DFT results

monoclinic ZrO2 (space group P21/c), Ge on Zr's site next to a vacancy of O, charge -1, spin 1/2, on the O site with 3 Zr at a mean 2.09 Å, about C1 symmetry, nucleus: Zr with 6 O at 2.04 to 2.28 Å, 2.89 Å from the atom with the most spin by HSE (remark: the isotropic part lacks core polarization) => ⁹¹Zr anisotropic hyperfine coupling constant b (A∥ = a + 2b) -10.8 MHz